Calculated properties

PET-OMat-S (machine-learned potential) run on Ba2IrNiZn6 (#166), -1% uniaxial strain along [1-100] finished: uniaxial stress (tension positive) = -0.162 GPa
PBEsol run on ordered Nb3In0.5Ga0.5 (#200), +2.4% uniaxial strain along [111], other dimensions held finished: uniaxial stress (tension positive) = 4.560 GPa
r2SCAN run on CoNiAgCu (#25), -1% uniaxial strain along [001] finished: uniaxial stress (tension positive) = -1.648 GPa
r2SCAN+D3(BJ) run on C10H18Br2N4S2Sn (#2), +2.4% uniaxial strain along [010] finished: uniaxial stress (tension positive) = 0.421 GPa
r2SCAN run on Pb3Sn3S4Se2 (#156), -3% uniaxial strain along [11-20] finished: uniaxial stress (tension positive) = -1.562 GPa
TPSS run on YbPt5 (#191), +2.4% uniaxial strain along [0001] finished: uniaxial stress (tension positive) = 7.379 GPa
PBEsol run on La2NiO4 (I4/mmm), +4.5% uniaxial strain along [001], other dimensions held (remark: not the ground state; doubtful) finished: uniaxial stress (tension positive) = 9.530 GPa
r2SCAN+D3(BJ) run on TiTeSe2 (#6), +3.6% uniaxial strain along [100], other dimensions held finished: uniaxial stress (tension positive) = 3.159 GPa
r2SCAN run on Zr3InN (#221), -1% uniaxial strain along [001] finished: uniaxial stress (tension positive) = 1.211 GPa
PBEsol run on YbNi2Ge2 (I4/mmm), +3% uniaxial strain along [001] finished: uniaxial stress (tension positive) = 2.757 GPa
optB88-vdW run on CuInSn6 (#148), -3.6% uniaxial strain along [1-100] finished: uniaxial stress (tension positive) = 0.340 GPa